{"compound": "Hf2SnS3Se3", "system": "sheet, -1.5% biaxial strain in its plane", "method": "HSE06@PBE", "theoretical energy band gap [eV]": 1.23}
{"compound": "TaW", "space_group": "Cmm2", "method": "PW91", "theoretical energy band gap [eV]": 0.00}
{"compound": "GaIn3Se4", "space_group": "P3m1", "system": "+0.5% equibiaxial strain in (0001)", "method": "rev-vdW-DF2", "remark": "doubtful: the gap is so narrow that the bands may be crossed or inverted", "theoretical energy band gap [eV]": 0.12}
{"compound": "BiAsO4", "space_group": "I-4", "system": "at 0.5 GPa", "method": "HSE06", "theoretical energy band gap [eV]": 4.61}
{"compound": "ZnSnO2", "space_group": "P4mm", "method": "LDA", "theoretical energy band gap [eV]": 1.36}
{"compound": "TiSnPb2S6", "space_group": "Amm2", "system": "P = 2 GPa", "method": "PBEsol", "theoretical energy band gap [eV]": 0.00}
{"compound": "TaC", "space_group": "P3m1", "system": "at 8 GPa", "method": "PBE", "theoretical energy band gap [eV]": 0.00}
{"compound": "BiNaO2", "space_group": "R-3m", "method": "HSE06@PBE", "theoretical energy band gap [eV]": 1.17}
{"compound": "TiO2", "space_group": "Fm-3m", "system": "keeping the ZrO2 lattice", "method": "r2SCAN", "theoretical energy band gap [eV]": 1.34, "observed": "unstrained TiO2 (phase not stated): band gap 3.2 eV (pure)"}
{"compound": "W3TaCN3", "space_group": "P3m1", "method": "PBEsol", "theoretical energy band gap [eV]": 0.00}
{"compound": "orthorhombic SiS2", "space_group": "Ibam", "system": "+2.4% biaxial strain in the (001) plane, other dimensions held", "method": "HSE06@PBE", "theoretical energy band gap [eV]": 3.82}
{"compound": "GaInSSe", "space_group": "P3m1", "method": "r²SCAN+rVV10", "theoretical energy band gap [eV]": 1.08}